Calculated properties

## low-density a-InGaZnO4 model with ρ = 5.53 g·cm⁻³, Zn atom (bonded to 5 O at 1.93 to 2.27 Å), defect-free quenched configuration #8
DFT-r2SCAN results
remark: such values missed their lab check; a learned potential made the glass
⁶⁷Zn quadrupolar coupling constant C_Q: -15.2 MHz
asymmetry η_Q of the quadrupole coupling tensor: 0.55